Computed values

With DFT-r2SCAN, we obtain for FeAs<sub>3</sub> (P2<sub>1</sub>/c) a modulus of rigidity (G) of 47 GPa and an elastic modulus of 116 GPa.
Calculations on Zn<sub>2</sub>Si<sub>5</sub>O<sub>12</sub> (C2) with DFT-r2SCAN yield a modulus of rigidity (G) of 30 GPa and an elastic modulus of 74 GPa.
With DFT-r2SCAN, we obtain for Cu<sub>8</sub>NbZr<sub>3</sub>Si<sub>8</sub> (P4/mmm) a modulus of rigidity (G) of 66 GPa and an elastic modulus of 174 GPa.
Calculations on Al<sub>3</sub>CuHfSc (P-3m1) with DFT-r2SCAN yield a modulus of rigidity (G) of 90 GPa and an elastic modulus of 213 GPa.
With DFT-r2SCAN, we obtain for Tc<sub>2</sub>V<sub>2</sub>Si (I4/mmm) a modulus of rigidity (G) of 128 GPa and an elastic modulus of 329 GPa.
With DFT-r2SCAN, we obtain for InLa<sub>2</sub>O<sub>2</sub> (I4/mmm) a modulus of rigidity (G) of 31 GPa and an elastic modulus of 79 GPa.
Calculations on W<sub>4</sub>RuMg<sub>3</sub>O<sub>16</sub> (P2/c) with r²SCAN+U yield a modulus of rigidity (G) of 75 GPa and an elastic modulus of 194 GPa.
With r²SCAN+rVV10, we obtain for MoIn<sub>22</sub>ScSe<sub>30</sub>S<sub>6</sub> (Cm) a modulus of rigidity (G) of 23 GPa and an elastic modulus of 59 GPa.
Calculations on PdBaAs (P6<sub>3</sub>/mmc) with DFT-r2SCAN yield a modulus of rigidity (G) of 27 GPa and an elastic modulus of 72 GPa.
Calculations on Li2BiAsS4 (P21) with r²SCAN+D4 yield a modulus of rigidity (G) of 12 GPa and an elastic modulus of 32 GPa.
Calculations on Zr2O (P63/mmc) with DFT-r2SCAN yield a modulus of rigidity (G) of 83 GPa and an elastic modulus of 212 GPa.
Calculations on Ni3Mo4O15 (P-1) with r²SCAN+U+rVV10 yield a modulus of rigidity (G) of 54 GPa and an elastic modulus of 141 GPa.